Computed values

Formula	Space group	Case	experiment	Functional	Remark	Result
In3Al2Ga2Sb2As5	Cm	-	-	r²SCAN	-	conduction-band effective mass 0.04 mₑ
Ta2Co	I4/mcm	-3% uniaxial strain along [110]	-	r²SCAN	-	strain-induced change in total energy 7.700 meV/atom; uniaxial stress (tension positive) -4.945 GPa
alpha-Y2Si2O7	P-1	+1% uniaxial strain along [001], other dimensions held	unstrained Y2Si2O7 (phase not stated): refractive index = 1.744 (at 589 nm, greatest principal value)	r²SCAN	-	minimum optical phonon frequency ω_min at the Γ point (imaginary modes negative) 53.42 cm^-1; mean electronic dielectric constant ε∞ 3.278; mean long-wavelength refractive index 1.810
kesterite Cu2ZnSnSe4	I-4	+1.5% biaxial strain in the (110) plane	unstrained Cu2ZnSnSe4 (kesterite, I-4): band gap = 1.0 eV (approximate value)	HSE	-	calculated band-gap energy 0.70 eV
Ir7Sn	Fm-3m	using the Pt7Sn cell parameters	-	WC	-	mean density of states in a window of roughly ±0.2 eV centred on EF 0.923 states/eV per atom
α-tetrathiafulvalene (C6H4S4)	-	+1% isotropic strain within the (001) plane	-	HSE06+D3(BJ)	doubtful	conduction-band effective mass 1.37 mₑ
ZrTiIr	Imma	+0.5% isotropic strain within the (001) plane	-	PET-MAD-S 1.6 (machine-learned potential)	-	volume per atom 17.9 A^3/atom
Ga2AlTe4	Fmm2	-	-	r²SCAN	-	mean density of states in a window of roughly ±0.4 eV centred on EF 0.206 states/eV per atom
TiHf2S5Se	Cm	-	-	DFT-LDA	doubtful: it includes the strain energy of another functional's geometry	heat of formation -1.62 eV per atom
AgCuCdSiTe4	I-4	+1.6% isotropic strain within the (001) plane	-	HSE	-	strain along the (001) plane normal -2.182 %
RuCo6Ni2	Immm	-	-	MACE-MPA-0 (machine-learned potential)	-	bulk modulus 212 GPa
Pt5CuP	P4/mmm	uniaxial strain ε = +1.2% along [100]	-	WC	-	mean density of states in a window of roughly ±0.2 eV centred on EF 0.795 states/eV per atom
double perovskite Ba2NiMoO6	Fm-3m	-	-	PBEsol+U+SOC	-	calculated band-gap energy 2.63 eV
Ni4Co2AuIn3	Pm	+0.75% isotropic strain within the (001) plane	-	GGA-PBEsol	-	net spin moment 0.40 μB per atom
Cs2PbF2I4	I4/mmm	-	-	PET-MAD-S 1.6 (machine-learned potential)	without LO-TO splitting	highest optical phonon frequency at Γ 407 cm^-1
Mg7Se5Te2	R3m	-	-	r²SCAN	-	volume per atom 28.2 A^3/atom